First-principles data

Al2GeLi6O8 (space group P-1, No. 2), element: Li, temperature: 600, vacancies: 0 by PET-MAD corrected by r2SCAN, by classical dynamics => log10 of Li's tracer diffusion coefficient (or its upper limit) at 600 K in the perfect crystal, in dynamics under a potential corrected by DFT -5.95 cm²/s, log10 of Li's ionic conductivity (or its upper limit) at 600 K in the perfect crystal, in dynamics under a potential corrected by DFT -0.55 S/cm, activation energy of Li's diffusion in the perfect crystal, in dynamics under a potential corrected by DFT 0.28 eV